Calculated properties

| formula | case | method | closest Co-Si separation at the solute atom [Å] | closest Co-Ni separation at the solute atom [Å] | Bader charge of the Co solute [e] | Voronoi volume of the Co solute [Å^3] |
|---|---|---|---|---|---|---|
| NiSi (MnP-type), (011) twin boundary, Co on Ni site | solute at its minimum-energy site, area per solute 0.66 nm² | r²SCAN | 2.22 | 2.59 | -0.70 | 11.0 |